First-principles data

transition-state theory on RPBE//r2SCAN+rVV10 run on (2×1) Si(100) with F on every dimer atom, one each, etch step (*Ge)SiF3 → *GeF + SiF2(g) (SiF2 leaving; once the site has reacted with 2 F2; Ge in place of three of the site's Si neighbours), 1.18 nm² slab cell (remark: r2SCAN+rVV10 missed its lab check on barriers; a higher saddle may lie on the way; the products lie above the transition state; the saddle may be that of another motion) finished: log10 of the rate constant for crossing the barrier (in s⁻¹) at 25 °C = -21.5, log10 of the rate constant for crossing the barrier (in s⁻¹) at 250 °C = -6.0, log10 of the rate constant for crossing the barrier (in s⁻¹) at 600 °C = 2.3
transition-state theory on ωB97M-V//r2SCAN+rVV10 run on hydroxylated α-cristobalite SiO2(101) with 4.9 single silanols per nm², reaction O-WF5* + H2O + H2O → O-WF4(OH)* + HF + H2O (co-reactant's ligand exchange; following O-H* + WF6 → O-WF5* + HF; the grafted W is bonded to one O of the surface), in-plane supercell area 1.63 nm² (remark: r2SCAN+rVV10 missed its lab check on barriers; the products lie above the transition state) finished: log10 of the rate coefficient in s⁻¹ for crossing the barrier out of the adsorbed state at 100 °C = 0.6, log10 of the rate coefficient in s⁻¹ for crossing the barrier out of the adsorbed state at 200 °C = 3.0, log10 of the rate coefficient in s⁻¹ for crossing the barrier out of the adsorbed state at 300 °C = 4.5, log10 of the rate coefficient in s⁻¹ for crossing the barrier out of the adsorbed state at 400 °C = 5.5